Computed values

Si(001) surface with a 2×1 surface unit cell and H termination, reaction SiCl4(g) + H* → SiCl3* + HCl(g) (exchange with a surface group; the two bonds swap partners) at a surface Si atom, in-plane supercell area 2.36 nm² by r2SCAN+rVV10 (remark: not checked against measurements) → transition-state energy relative to the adsorbed state 2.03 eV, relative energy of the transition state (zero = separated reactants) 1.73 eV, Ea,rev (from adsorbed products) 1.44 eV, effective energy barrier including the desorption step (largest climb from any state to any later state) 2.03 eV
Ge(110) surface with each topmost Ge atom bonded to one H atom, etch step (*Ge)(*GeH)2Ge(OH) + H2O(g) → (*GeH)2Ge(OH)2 + *GeH (H2O breaking the Ge-Ge back bond), A_cell = 1.36 nm² by HSE06-D3(BJ)//r2SCAN+rVV10 (remark: r2SCAN+rVV10 missed its lab check on barriers; a higher saddle may lie on the way; the saddle covers only part of the step) → intrinsic activation barrier (referenced to the adsorbed reactants) 1.61 eV, transition state energy ETS referenced to the free reactants 1.27 eV, activation energy of the reverse reaction 0.81 eV
non-crystalline Si3N4 with surface concentrations [NH2] = 4.3 nm⁻² and [NH] = 4.3 nm⁻², etch step (*N)Si(OH)3 + H2O(g) → *NH + Si(OH)4(g) (H2O breaking the last Si-N back bond, with a neighbouring group of the surface as the proton's relay; once the site has reacted with 2 H2O), scission of the 1.75 Å bond at the Si with starting bonds Si-O 1.62, 1.64, 1.64 Å and Si-N 1.75 Å, in-plane cell area 1.16 nm² by r2SCAN+rVV10 (remark: this method missed its lab check on barriers; its edge-sharing tetrahedra may be unusually reactive; one patch of a glass that a learned potential made; one site of one small amorphous model; the surface is metastable, as it has a lower form) → intrinsic activation barrier (referenced to the adsorbed reactants) 1.38 eV, transition state energy ETS referenced to the free reactants 0.78 eV, Ea,rev (from adsorbed products) 1.72 eV, overall Ea (max. rise from any state to a later one, incl. desorption) 1.38 eV
clean InAs(111)B-2×2, reaction Si2H6(g) → SiH3* + SiH3* (dissociative adsorption) at two atoms of one trimer (bare As and bare As), 1.92 nm² cell by HSE06-D3(BJ)//r2SCAN+rVV10 (remark: r2SCAN+rVV10 missed its lab check on barriers) → transition-state energy relative to the adsorbed state 1.98 eV, relative energy of the transition state (zero = separated reactants) 1.33 eV, reverse reaction barrier 2.21 eV, maximum uphill energy along the reaction pathway, from any state to any later one 1.98 eV
amorphous SiO2 surface with 1.4 free OH/nm², etch step (*O)3Si(OH) + HF(g) + H2O(g) → (*O)3SiF + H2O(g) + H2O(g) (HF replacing OH, with H2O as the proton's relay), Si center with Si-O distances of 1.62, 1.63, 1.65 and 1.66 Å before reaction, 1.62 Å bond cleaved, 1.45 nm² simulation cell by RPBE//r2SCAN+rVV10 (remark: r2SCAN+rVV10 missed its lab check on barriers; one patch of a glass that a learned potential made; one site of one small amorphous model; the surface is metastable, as it has a lower form) → intrinsic activation barrier (referenced to the adsorbed reactants) 0.83 eV, transition state energy ETS referenced to the free reactants 0.22 eV, Ea,rev (from adsorbed products) 0.72 eV, overall Ea (max. rise from any state to a later one, incl. desorption) 0.83 eV
GaN(0001), with OH on three in four of the top Ga atoms and H2O on the rest, reaction O-H* + Ti(NMe2)4 → O-Ti(NMe2)3* + HNMe2 (first ligand exchange), 1.05 nm² cell by r2SCAN+rVV10 (remark: this method missed its lab check on barriers; a higher saddle may lie on the way; other bonds change too; the polar slab has an unscreened field; the saddle covers only a later part of the step; the saddle may be that of another motion) → energy barrier measured from the start of the path 0.03 eV, relative energy of the transition state (zero = separated reactants) -1.10 eV
4H-SiC(000-1):F (1 F per top C), etch step (*Si)3CF + HF(g) → (*Si)2CHF + *SiF (HF breaking the C-Si back bond), A_cell = 0.98 nm² by r2SCAN+rVV10 (remark: this method missed its lab check on barriers; on the hexagonally stacked one of this polytype's two terraces; other bonds change too) → intrinsic activation barrier (referenced to the adsorbed reactants) 2.83 eV, transition state energy ETS referenced to the free reactants 2.72 eV, activation energy of the reverse reaction 0.63 eV, largest energy rise from any state to a later one on the reaction profile (overall barrier) 2.83 eV
Si0.5Ge0.5(100), with OH on each dimer's Si and H on its Ge, on alternate sides of the row, etch step (*Ge)(*GeH)(*Si)Si(OH) + HF(g) + HF(g) → (*Ge)(*GeH)(*Si)SiF + HF(g) + H2O(g) (HF replacing OH, with a second HF as the proton's relay), at a site where one Si atom starts bonded to O at 1.66, Si at 2.37, Ge at 2.39, Ge at 2.46 Å, 1.22 nm² cell by HSE06-D3(BJ)//r2SCAN+rVV10 (remark: r2SCAN+rVV10 missed its lab check on barriers; one random arrangement of the alloy) → ΔE‡ relative to the adsorbed state 0.83 eV, apparent activation barrier relative to the separated reactants -0.23 eV, reverse activation barrier relative to the adsorbed products 0.90 eV, overall activation barrier including product desorption (maximum energy increase from any state to a subsequent one) 0.83 eV
bare α-Al2O3(0001), reaction SiH2(NEt2)2 → SiH2(NEt2)* + NEt2* (dissociative adsorption), 1.37 nm² cell by r2SCAN+rVV10 (remark: this method missed its lab check on barriers; the saddle may be that of another motion) → transition-state energy above the adsorbed reactants 1.54 eV, transition state energy ETS referenced to the non-interacting reactants -1.84 eV, reverse barrier height 0.02 eV
otherwise clean AlN(10-10), reaction GaCl3(g) + NH2* → NH(GaCl2)* + HCl(g) (exchange with a surface group; the two bonds swap partners) at a surface Al atom, a neighbouring N bears H, 1.23 nm² cell by r2SCAN+rVV10 (remark: not checked against measurements; the products lie above the transition state; the reference surface relaxed to a lower form; the saddle covers only part of the step; the surface rearranged as it relaxed) → transition-state energy relative to the adsorbed state 2.35 eV, relative energy of the transition state (zero = separated reactants) -1.48 eV, effective energy barrier including the desorption step (largest climb from any state to any later state) 3.07 eV